Simulation summary

formula  symmetry  system  functional  remark  result
Al3Ni2  #164  Rh solute, Δμi ≤ 0 and vacancy E_f ≥ 0 as the only bounds on the rich limits, no limits from other compounds  r2SCAN meta-GGA  this method missed its lab check; this route is in doubt  equilibrium activation energy of diffusion by Al vacancies, from its most stable site (Ni-rich) 3.92 eV; equilibrium activation energy of diffusion by Al vacancies, from its most stable site (Al-rich) 7.65 eV
Al3Nb  #139  W solute, Δμi ≤ 0 and vacancy E_f ≥ 0 as the only bounds on the rich limits, no limits from other compounds  PBEsol on r2SCAN geometries  the same calculation in r2SCAN missed its lab check; this route is in doubt  equilibrium activation energy of diffusion by Al vacancies, from its most stable site (Nb-rich) 2.98 eV; equilibrium activation energy of diffusion by Al vacancies, from its most stable site (Al-rich) 5.81 eV
Al2Au  #225  Cr solute, Δμi ≤ 0 and vacancy E_f ≥ 0 as the only bounds on the rich limits, no limits from other compounds  RPBE on r2SCAN geometries  the same calculation in r2SCAN missed its lab check  equilibrium activation energy of diffusion by Al vacancies, from its most stable site (Au-rich) 1.70 eV; equilibrium activation energy of diffusion by Al vacancies, from its most stable site (Al-rich) 2.33 eV